DFT results

crystal	symmetry	system	functional	remark	result
YHOS(010)	No. 11	5.8 Å film	r2SCAN+D3(BJ)-ATM	-	E_surf 0.95 J m⁻²
intermetallic Y₅Pd₄In(110)	No. 123	9.9 Å film	HSE06	doubtful	average DOS within approximately ±0.2 eV of the Fermi level 0.561 states/eV per atom
Mn₂PtGe (manganese platinum germanide)	No. 123	In-for-Ge substitution, 1 in 8	r²SCAN	-	unit-cell parameter a 3.952 Å; lattice parameter c 3.868 Å; mean distance between the dopant and its 12 nearest neighbours 2.832 Å; per-atom volume change ΔV/V0 1.107 %
Ir4Co2Ru3	Immm	-	vdW-DF2	-	average DOS within approximately ±0.4 eV of the Fermi level 1.056 states/eV per atom
Zr2TaNbTe8	P-3m1	neutral Nb-on-Zr antisite, 36-atom cell, from the pure elements	optB88-vdW	doubtful: it includes the strain energy of another functional's geometry	energy of formation 1.52 eV
HfTiSnS₆ (hafnium titanium tin sulfide)	No. 146	Bi-for-Hf substitution, 1 in 4	rVV10	-	theoretical HOMO-LUMO gap 0.000 eV
intermetallic WZn₆	No. 225	-	LDA	doubtful	average DOS within approximately ±0.4 eV of the Fermi level 0.553 states/eV per atom
NbVO₄ (niobium vanadium oxide)	No. 63	-	r2SCAN-L	-	magnetization M 0.33 μB/atom
VNbW₂O₁₀ (vanadium niobium tungsten oxide)	No. 99	neutral antisite vanadium on the W sublattice, 28-atom cell	r²SCAN	-	net magnetic moment of the simulation cell (spin only) 1.099 μB; largest atomic spin magnetic moment 0.672 μB
intermetallic Fe₅Pt₄Pd	No. 12	-	PBEsol	-	average DOS within approximately ±0.4 eV of the Fermi level 0.766 states/eV per atom; spin polarization around the Fermi energy -33.29 %; largest atomic spin magnetic moment 2.918 μB
InSn₂Sb (indium tin antimonide)	No. 122	(110) surface plane, 9.3 Å film	HSE06	doubtful: the k-mesh, or the interpolation on it, may be too coarse	WF 4.07 eV
ordered CdS₀.₅Te₀.₅(100)	No. 31	10.9 Å film	r2SCAN+D3(BJ)	-	electron affinity (EA) 3.94 eV